DFT results

Calculations on gallium incorporated substitutionally at one lattice site 1.7 Å into ferromagnetic nickel from its (100) surface with RPBE on rescaled rev-vdW-DF2 geometries (remark: the same calculation in rev-vdW-DF2 missed its lab check on pure metals) yield a substitution energy (Ga taken from gaseous GaH3 minus 3/2 H2, Ni returned to ferromagnetic solid Ni) of -2.03 eV and a segregation energy (from the like site 5.2 Å deep, negative if this site is favored) of 0.07 eV.
With PBEsol on r²SCAN geometries, we obtain for yttrium in place of an titanium atom in amorphous Ti35Al15N50 (unweighted average over sites) (remark: not checked against measurements; a learned potential made the glass) a substitution energy (against bulk Y and bulk Ti) of 0.13 eV.
Calculations on one Hf-for-Si substitution 5.6 Å deep in ZrSi2(021) with Si termination (cell axes ordered c < a < b, Hf displaced from the lattice site after relaxation) with RPBE on rescaled rev-vdW-DF2 geometries (remark: the same calculation in rev-vdW-DF2 missed its lab check on pure metals) yield a substitution energy (Hf taken from solid Hf, Si returned to solid Si) of 1.58 eV.
With RPBE on rescaled rev-vdW-DF2 geometries, we obtain for Si-terminated tetragonal MoSi2(112) with one Mo atom 3.1 Å below the surface replaced by Nb (remark: the same calculation in rev-vdW-DF2 missed its lab check on pure metals) a substitution energy (Nb taken from solid Nb, Mo returned to solid Mo) of 0.21 eV and a segregation energy (from the like site 5.0 Å deep, negative if this site is favored) of -0.06 eV.
Calculations on Ag in place of one Si atom in the top plane of the Si-terminated C49-TiSi2(021) surface (axes a < c < b) with BEEF-vdW on rescaled rev-vdW-DF2 geometries (remark: the same calculation in rev-vdW-DF2 missed its lab check on pure metals; the real surface would probably be partly covered by its own adatoms) yield a substitution energy (Ag taken from solid Ag, Si returned to solid Si) of 0.34 eV and a segregation energy (from the like site 5.4 Å deep, negative if this site is favored) of -1.53 eV.
With r²SCAN+rVV10 on rescaled rev-vdW-DF2 geometries, we obtain for Pd at one Ti site 0.2 Å deep in the TiN(100) slab (remark: the same calculation in rev-vdW-DF2 missed its lab check on pure metals) a substitution energy (Pd taken from solid Pd, Ti returned to solid Ti) of 4.72 eV and a segregation energy (from the like site 4.2 Å deep, negative if this site is favored) of -1.56 eV.
Calculations on Ga on Ta's site in amorphous Ta75Si25 (mean over sites) with RPBE on r²SCAN geometries (remark: not checked against measurements; a learned potential made the glass) yield a substitution energy (against bulk Ga and bulk Ta) of 0.27 eV.
Calculations on Nb in place of one Si atom 2.6 Å below the Si-terminated MnP-type RhSi(011) surface (axes b < a < c) with RPBE on rescaled rev-vdW-DF2 geometries (remark: the same calculation in rev-vdW-DF2 missed its lab check on pure metals) yield a substitution energy (Nb taken from solid Nb, Si returned to solid Si) of 1.36 eV.
Calculations on one zirconium atom incorporated on the silicon sublattice of NiSi at 0.3 Å below the Ni/Si-terminated (111) face (b < a < c setting) with BEEF-vdW on rescaled rev-vdW-DF2 geometries (remark: the same calculation in rev-vdW-DF2 missed its lab check on pure metals) yield a substitution energy (Zr taken from solid Zr, Si returned to solid Si) of -0.49 eV and a segregation energy (from the like site 4.9 Å deep, negative if this site is favored) of -1.02 eV.
Calculations on Ti in place of one Co atom 1.9 Å below the Co/Si-terminated CoSi2(110) surface (Ti relaxes off the site) with RPBE on rescaled rev-vdW-DF2 geometries (remark: the same calculation in rev-vdW-DF2 missed its lab check on pure metals; metastable, as the impurity lies lower away from the site) yield a substitution energy (Ti taken from solid Ti, Co returned to ferromagnetic solid Co) of 1.31 eV.
With rev-vdW-DF2, we obtain for substitutional H at a lattice site 4.0 Å below the stepped Mo(321) surface (H off-centre in the vacancy, vacancy formation energy included) (remark: this method missed its lab check on pure metals) a substitution energy (H taken from gaseous ½ H2, Mo returned to solid Mo) of 2.51 eV.
Calculations on niobium in place of an ruthenium atom in amorphous Ru80P20 (unweighted average over sites) with PBEsol on r²SCAN geometries (remark: not checked against measurements; a learned potential made the glass) yield a substitution energy (against bulk Nb and bulk Ru) of -1.16 eV.